With HSE06 + SOC, we obtain for electrons in Te2O3F2 (space group P-1) a (S²σ/τ)_max at room temperature of 12 ×10¹⁰ W/(m K² s), a (S²σ/τ)_max at T = 600 K of 29 ×10¹⁰ W/(m K² s) and a (S²σ/τ)_max at T = 900 K of 39 ×10¹⁰ W/(m K² s).